* a-SiO2 with a surface OH coverage of 4.1 per nm², reaction O-H* + Ru(chd)(CO)3 → O-Ru(CO)3(chd·H)* (Ru(chd)(CO)3 = tricarbonyl(1,3-cyclohexadiene)ruthenium) at a full inhibitor layer of butylphosphonic acid (bound by BuPO3H2 + OH* → PC4H10O3* + H2O; 3.4 per nm²), less one molecule per cell,, 1.45 nm² cell: HSE06-D3(BJ)//r²SCAN+rVV10 (remark: not checked against measurements; one patch of a glass that a learned potential made; the slab has a lower form) transition-state energy (relative to the separated reactants) 1.95 eV, activation barrier (from the adsorbed state) 2.81 eV, shift of the transition-state energy by the inhibitor (inhibited less uninhibited surface, each at its best site) 2.09 eV, reaction energy (from the separated reactants to the adsorbed products) 0.69 eV
* clean (0001) facet of Ru, reaction SiH2(NEt2)2 → C8H21N2Si* + H* (by C-H scission; SiH2(NEt2)2 = bis(diethylamino)silane), 1.57 nm² cell: optB88-vdW//r²SCAN+rVV10 (remark: r2SCAN+rVV10 missed its lab check on barriers; a lower path may exist; other bonds change too) transition-state energy (relative to the separated reactants) -2.80 eV, largest barrier from a minimum on the path itself 0.74 eV
* amorphous Si3N4 surface with 4.3 NH2 nm⁻² and 4.3 NH nm⁻², reaction [C2H3O2]* + Ru(EtCp)2 → EtCp* + [C2H3O2]Ru(EtCp) (Ru(EtCp)2 = bis(ethylcyclopentadienyl)ruthenium) at a full inhibitor layer of acetic acid (bound by AcOH + NH2* → C2H3O2* + NH3; 4.3 per nm²), 1.16 nm² cell: HSE06-D3(BJ)//r²SCAN+rVV10 (remark: not checked against measurements; from a constrained structure, not a true saddle; its edge-sharing tetrahedra may be unusually reactive; one patch of a glass that a learned potential made; the slab has a lower form) transition-state energy (relative to the separated reactants) 5.36 eV, activation barrier (from the adsorbed state) 6.17 eV
* amorphous Al2O3 with 7.2 F per nm², reaction F* + MoOCl4 → MoOFCl4* (bound by one of its O in the place of that F), 1.11 nm² cell: rev-vdW-DF2//r²SCAN+rVV10 (remark: r2SCAN+rVV10 missed its lab check on barriers; one patch of a glass that a learned potential made; the slab has a lower form) transition-state energy (relative to the separated reactants) -0.01 eV